DFT results

crystal	case	functional	remark	result
gas-phase reaction GaMe2(O2CH) → GaMe2 + O2CH	-	PBE0-D3(BJ)	not checked against measurements	DH_298 (bond dissociation enthalpy) 467.5 kJ/mol; reaction entropy change at 298 K, 1 bar 187 J/(mol K)
gas-phase reaction WCl3(NH2)3 → WCl3(NH2)2 + NH2	-	r²SCAN-D4//PBE0-D3(BJ)	not checked against measurements	DH_298 (bond dissociation enthalpy) 217.8 kJ/mol
gas-phase reaction ZnMe2(SMe2) → ZnMe2 + Me2S	-	r²SCAN-D4//PBE0-D3(BJ)	not checked against measurements	DH_298 (bond dissociation enthalpy) 25.6 kJ/mol
the gas-phase reaction Cu(mmp) → Cu + mmp	mmp: 1-methoxy-2-methyl-2-propoxo	PBE0-D3(BJ)	not checked against measurements	DH_298 (bond dissociation enthalpy) 249.2 kJ/mol; reaction entropy change at 298 K, 1 bar 131 J/(mol K)
the gas-phase reaction InH3(OMe2) → InH3 + Me2O	-	r²SCAN-D4//PBE0-D3(BJ)	this method missed its lab check	DH_298 (bond dissociation enthalpy) 58.0 kJ/mol
gas-phase reaction TaCl4(NEt2) → TaCl3(NEt2) + Cl	-	r²SCAN-D4//PBE0-D3(BJ)	-	DH_298 (bond dissociation enthalpy) 374.8 kJ/mol
gas-phase reaction GeCl4(NH2Me) → GeCl4 + MeNH2	-	r²SCAN-D4//PBE0-D3(BJ)	not checked against measurements	DH_298 (bond dissociation enthalpy) 35.2 kJ/mol
gas-phase reaction NbFCl4 → NbCl4 + F	-	PBE0-D3(BJ)	not checked against measurements	DH_298 (bond dissociation enthalpy) 428.8 kJ/mol; reaction entropy change at 298 K, 1 bar 146 J/(mol K)